formula & symmetry & case & theory & remark & result \\
\hline
K5Se3 & I4/m, #87 & - & an independent-particle absorption spectrum (r²SCAN+rVV10, shifted to HSE06's gap) & by direct transitions alone, 2.01 eV above the indirect gap & photon energy at α = 1 × 10⁴ cm⁻¹ 3.59 eV \\
VF2 & P42/mnm & temperature: 300 & Boltzmann equation in r²SCAN+U & - & average frequency-normalised phonon broadening at 300 K at the r2SCAN+U level 1.5 %; off-diagonal share of the phonon thermal conductivity at 300 K in an r2SCAN+U BTE calculation 2.00 % \\